Simulation summary

Calculations on O vacancy with added N near the amorphous HfO2/amorphous InGa3Zn2O8 interface (0.1 Å into the a-HfO2 from interface 2) with TASK (remark: one site in one model; the glass itself may hold the carrier; the passivant doesn't stay bonded at the defect; the defect moves or rebonds away from this site; includes a wider rearrangement of the stack; its depth differs with its charge; the same calculation in HSE06 missed its lab check) yield a +5/+4 trap level above the valence band edge of amorphous InGa3Zn2O8 of 0.52 eV.